DFT results

According to MACE-MPA-0 (machine-learned potential), MgHf2N3I in P4/mmm has an average volume per atom of 16 Å³/atom.

According to PBEsol, ordered In₀.₅Al₀.₅YN₂ in No. 156 has an average volume per atom of 15 Å³/atom.

At the LDA level, Al₈Co₃ in No. 12 shows an average volume per atom of 13 Å³/atom.

According to PBEsol, α-CoNaO₂ has an average volume per atom of 9 Å³/atom.